First-principles data

crystal	symmetry	case	theory	remark	calculated largest gap near E_F [eV]	calculated energy of the lowest unoccupied state relative to the highest occupied state [eV]
GeSi9	Cm	neutral Ge-on-Si antisite (site 2 of 9), 30-atom cell	revTPSS	doubtful: the k-points may have missed a band edge, or a crossing of bands	0.667	0.667